Calculated properties

formula & system & functional & remark & orders of magnitude in uptake-rate ratio, TiN(100) over SiO$_{2}$, at 250 °C & orders of magnitude in uptake-rate ratio, TiN(100) over SiO$_{2}$, at 350 °C \\
\hline
bare TiN(100) versus amorphous SiO2 with 4.1 OH per nm² & initial uptake of bis(acetylacetonato)dicarbonylruthenium with no inhibitor, precursor at 10 Pa & transition-state theory on optB88-vdW//r2SCAN+rVV10 (no better than guessing on published processes) & r2SCAN+rVV10 missed its lab check on sticking probabilities; first steps on ideal surfaces, not a film's selectivity; one patch of a glass that a learned potential made; the slab has a lower form; this approach missed its lab check on selectivity; uptake on SiO2 is rough; uptake on TiN(100) may be too high & 9.8 & 8.8 \\